With PBE, we obtain for Mn3Ni3GeP2 [P-6] an average DOS within approximately ±0.2 eV of the Fermi level of 0.587 states/eV per atom, a spin polarization near the Fermi level of -63.37 % and a highest spin magnetic moment among all atomic sites of 2.558 μ_B.